Computed values

r²SCAN + one-dimensional multiphonon theory with HSE06 coupling run on m-hafnium oxide, Te on the O site (TeO), on O bonded to 4 Hf at 2.20 Å on average, magnetization 0 μB per cell at charge +4 and 1 μB per cell at charge +3 (remark: it has rearranged away from the named sites; one charge is never the lowest (negative U); an unsure charge correction; the host also self-traps holes; the repulsion is overstated; such values missed their lab check badly, and real capture can be far faster) finished: direct NMP hole capture cross section, 300 K, charge state +3 = 9.1e-24 cm²
r²SCAN + one-dimensional multiphonon theory with HSE06 coupling run on silicon-I, Pt on a lattice site (PtSi), total spin moment of 1 μB in the +1 charge state and 0 μB in the 0 charge state (remark: the spin is unsure; the carrier changes its orbital on the way; from an extrapolated curve; such values missed their lab check badly, and real capture can be far faster) finished: direct NMP hole capture cross section, 300 K, charge state 0 = 6.5e-15 cm²
DD-r²SCAN + one-dimensional multiphonon theory with HSE06 coupling run on β-silicon nitride (#176), C on the N site (CN), at the N site with 3 Si neighbors (average distance 1.73 Å), spin moment 1 μB in the 0 charge state and 0 μB in the -1 charge state, with the -1 charge state in a metastable structure (remark: other routes probably dominate; such values missed their lab check badly, and real capture can be far faster) finished: direct NMP hole capture cross section, 300 K, charge state -1 = 1.3e-21 cm²
r²SCAN + one-dimensional multiphonon theory with HSE06 coupling run on wurtzite gallium nitride (#186), Ir on the Ga site (IrGa), total spin moment of 2 μB in the 0 charge state and 3 μB in the -1 charge state (remark: such values missed their lab check badly, and real capture can be far faster) finished: electron capture cross-section σn at room temperature via direct multiphonon emission, defect charge q = 0 before capture = 5.2e-16 cm²
HISS + one-dimensional multiphonon theory with HSE06 coupling run on 4H-silicon carbide, Au on the Si site (AuSi), at the h site of Si, total magnetic moment 2 μ_B for q = -1 and 1 μ_B for q = -2 (remark: from an extrapolated curve; other routes probably dominate; such values missed their lab check badly, and real capture can be far faster) finished: electron capture cross-section σn at room temperature via direct multiphonon emission, defect charge q = -1 before capture = 4.8e-22 cm²
HISS + one-dimensional multiphonon theory with HSE06 coupling run on monoclinic zirconia, Si on the Zr site (SiZr), total spin moment of 1 μB in the -1 charge state and 0 μB in the -2 charge state (remark: a lower electronic state was found; such values missed their lab check badly, and real capture can be far faster) finished: electron capture cross-section σn at room temperature via direct multiphonon emission, defect charge q = -1 before capture = 2.4e-17 cm²
r²SCAN + one-dimensional multiphonon theory with HSE06 coupling run on IGZO (#10), W on the In site (WIn), ordered-cation cell, In site, coordination number 6 (O), d_avg = 2.19 Å, M = 1 μB (q = +2), M = 2 μB (q = +1) (remark: one charge would lose its carrier to a band; such values missed their lab check badly, and real capture can be far faster) finished: direct NMP hole capture cross section, 300 K, charge state +1 = 1.4e-22 cm²
r²SCAN + one-dimensional multiphonon theory with HSE06 coupling run on β-gallium oxide, Li on the Ga site (LiGa), on Ga bonded to 4 O at 1.84 Å on average, magnetization 2 μB per cell at charge 0 and 1 μB per cell at charge -1 (remark: the carrier changes its orbital on the way; the host also self-traps holes; from an extrapolated curve; near or past the s-wave limit, so it only shows fast capture; such values missed their lab check badly, and real capture can be far faster) finished: direct NMP hole capture cross section, 300 K, charge state -1 = 1.1e-13 cm²